With r2SCAN+rVV10, we obtain for YZrN2 (space group P4/mmm, #123) a density of states N(E) averaged over approximately EF ± 0.2 eV of 0.222 states/eV per atom and a mean Fermi speed of 9.042 10⁵ m/s. With DFT (PBEsol), we obtain for Sc3GaAl2N6 (space group Cm) (+1.6% uniaxial strain along [001]) an effective mass of electrons of 0.74 m0. With r2SCAN+rVV10, we obtain for CoTiN2 (space group P3m1, #156) a density of states N(E) averaged over approximately EF ± 0.2 eV of 0.455 states/eV per atom and a mean Fermi speed of 3.003 10⁵ m/s. With r2SCAN meta-GGA, we obtain for Ga2GeO5 (space group Pnnm, #58) (at a pressure of 5 GPa) a unit-cell parameter a of 7.998 angstrom, a lattice parameter b of 8.207 angstrom, a unit cell dimension c of 5.823 angstrom, a crystallographic density Dx of 5.076 g/cm3, an avg. NN distance rNN of 1.799 angstrom and a shortest Ga nearest-neighbour distance of 1.875 angstrom. In experiments on Ga2GeO5 (Pnnm) at ambient pressure, the density is 4.98 g/cm³. With MGGAC, we obtain for Ti3VCrN5 (space group R3m, #160) a density of states N(E) averaged over approximately EF ± 0.2 eV of 0.418 states/eV per atom, a spin polarization near EF of 1.73 % and a largest single-site spin moment (m_max) of 2.487 μ_B. With r2SCAN meta-GGA, we obtain for Ga4As3Sb (space group P-4m2, #115) (at the lattice parameters of In4As3Sb) an elastic modulus C44 of 30.58 GPa, an isotropic Poisson ratio (VRH) of 0.000, a polycrystalline longitudinal sound velocity of 3.628 km/s, a transverse elastic wave velocity in the polycrystal of 2.565 km/s and an elastic Debye temperature θD of 266.1 K. With HSE06 hybrid DFT, we obtain for In3AlN2Sb2 (space group Cm, #8) a calculated bandgap energy of 0.0 eV. With DFT (PBEsol), we obtain for BaEuCu2Se2F2 (space group P4mm, #99) (biaxial ε∥ = -2%, (001) plane) a unit-cell parameter a of 3.983 angstrom, a unit cell dimension c of 9.053 angstrom, a crystallographic density Dx of 7.082 g/cm3, an avg. NN distance rNN of 2.486 angstrom, a shortest F nearest-neighbour distance of 2.454 angstrom and a first-shell F bond distance (max.) of 2.816 angstrom.